Computed values

r2SCAN run on GaN, N-site S, charge +1, C3v symmetry, local vibrational mode: the highest of 2, in a phonon gap (remark: its lab check passed, but had no case like this) finished: isotope shift of the harmonic wavenumber (³⁴S in place of ³²S at the defect's S) = -9.3 cm-1